With PBEsol, we obtain for Cu₄SiGeSe₆ (space group Cm) an energy of mixing from Cu2SiSe3 and Cu2GeSe3 in the Cmc21 structure of 0.023 meV/atom.